the gas-phase reaction LaCp3(NH3) → LaCp3 + NH3 by ωB97M-V//PBE0-D3(BJ) (remark: not checked against measurements) => bond dissociation enthalpy (BDE) at 298 K 78.1 kJ/mol, Gibbs free energy of reaction at 298 K and 1 bar 39 kJ/mol, Gibbs free energy of reaction at 500 K and 1 bar 12 kJ/mol, Gibbs free energy of reaction at 700 K and 1 bar -14 kJ/mol
gas-phase dissociation AsH2(NHMe) → AsH2 + NHMe by CCSD(T)//ωB97X-D3(BJ) (remark: not checked against measurements) => bond cleavage energy at 0 K 2.51 eV
amorphous In-Ga-Zn-O (In:Ga:Zn = 1:3:2), Zn atom (bonded to 4 O; 3.52 Å from the defect) at an O vacancy holding one H (charge +1; as H on metal; the missing O was bonded to 3 Ga; nearest metals Ga at 1.7 Å, Ga at 1.9 Å, Ga at 2.0 Å, Zn at 3.5 Å and Zn at 3.5 Å) by r²SCAN (remark: not checked against measurements; a learned potential made the glass; without the cell's charged background, about 0.2 eV higher per unit of positive charge; with the core hole its sign may differ) => Zn 1s binding energy shift in the initial-state approximation, relative to the Zn mean in the pristine film -0.06 eV, initial-state Zn 1s core-level binding energy shift relative to the same atom in the defect-free structure -0.12 eV
gaseous MoOBr2 by r²SCAN-D4//PBE0-D3(BJ) => energy of the broken-symmetry singlet relative to the triplet 16.8 kJ/mol
amorphous HfO2 with 6.7 OH/nm², reaction O-[C6H15Si]* + HfCp(NMe2)3 → O-Hf(C5H5)(NMe2)2* + [C6H15Si]NMe2 (HfCp(NMe2)3 = (cyclopentadienyl)tris(dimethylamido)hafnium) at a full inhibitor layer of butyl(dimethylamino)dimethylsilane (bound by SiMe2(nBu)(NMe2) + H* → SiC6H15* + C2H7N; 2.5 per nm²), less one molecule per cell,, 1.19 nm² supercell, gas pressure 10 Pa by transition-state theory on optB88-vdW//r²SCAN+rVV10 (remark: not checked against measurements; from a constrained structure, not a true saddle; one patch of a glass that a learned potential made; the final products' energy is unknown; with estimated vibrations) => lg(r_net / s⁻¹) per site, competing pathways excluded, T = 150 °C -37.7, lg(r_net / s⁻¹) per site, competing pathways excluded, T = 250 °C -31.6, lg(r_net / s⁻¹) per site, competing pathways excluded, T = 350 °C -27.5
gas-phase reaction Zr(NH2)(OMe)3 → Zr(OMe)3 + NH2 by CCSD(T)//PBE0-D3(BJ) (remark: not checked against measurements) => bond dissociation enthalpy (BDE) at 298 K 402.2 kJ/mol
a free-standing (110) film of 8 cation layers cut from polar orthorhombic (Pca21) Hf0.5Zr0.5O2, polar axis c, Hf and Zr in alternate planes, with 1 NH3 taken up on each face per 37 Å² cell by r²SCAN+rVV10 (remark: the same calculation in HSE06 missed its lab check; sensitive to the arrangement of H; the k-mesh can miss a band edge) => ionization energy from the bulk VBM averaged over both surfaces 6.20 eV
wurtzite GaN (P63mc), interstitial N, charge +2, spin 1/2, about C1 symmetry, nucleus: Ga with 4 N at 1.92 to 1.95 Å, 5.38 Å from the atom with the most spin by DD-PBE0 on HSE06 geometries (remark: the isotropic part lacks core polarization) => Fermi contact term for ⁶⁹Ga 9.52 MHz, axial hyperfine coupling constant b of ⁶⁹Ga (with A∥ = a + 2b) 1.31 MHz